amorphous SiO2 with 4.1 OH/nm², MoCl5 adsorbed on a full inhibitor layer of dichlorodimethylsilane (bound by SiMe2Cl2 + H* → SiC2H6Cl* + HCl; 2.8 per nm²), supercell area of 1.45 nm² by r²SCAN+rVV10 (remark: one patch of a glass that a learned potential made; the slab has a lower form) -> minimum molecule–inhibitor Cl–Cl distance 3.40 Å, elevation of the precursor's Mo above the highest non-hydrogen atom of the undisturbed layer 1.5 Å, net QTAIM (Bader) charge of the adsorbed species -0.02 e